Simulation summary

S at the symmetric [1-210] tilt grain boundary with (10-13) boundary plane in hcp Ru, 1 solute atom per 0.67 nm²
functional: DFT (r2SCAN)
remark: not checked against measurements; the host has moments that may be an artifact
free-surface segregation energy, ΔE_seg^FS, relative to substitutional solute in bulk Ru, with the solute where cleavage leaves it (negative = segregation favored): -3.88 eV